First-principles data

EuI2(0 1 0) (space group Pbca), d_slab = 14.8 Å by HSE06 => highest spin moment of any atom 6.979 μB
HfNb3O6 (space group R-3), oxygen-site bromine (3-fold site), site fraction 1/24 by r²SCAN => substitution energy 4.9 eV
Pt2In3 (space group P-3m1), indium-site molybdenum (6-fold site), site fraction 1/18 by r2SCAN+D3(BJ) => N(E) within ~0.4 eV of EF 0.292 states/eV per atom, degree of spin polarisation around EF 11.44 %, total magnetic moment per cell 3.111 μB, highest spin moment of any atom 2.481 μB
Ca2Mg10AlIn2Ga (space group C2) by PBEsol => formation energy per atom -0.1 eV atom⁻¹